H4MgCdO4, ultrathin sheet, +2% biaxial strain in its plane by PBEsol -> theoretical E_g 2.55 eV
GeBiGa3Te7 in P3m1, +0.75% biaxial strain in the (0001) plane by rVV10 -> E_strained − E_unstrained 0.623 meV/atom, average in-plane stress (tensile positive) 0.359 GPa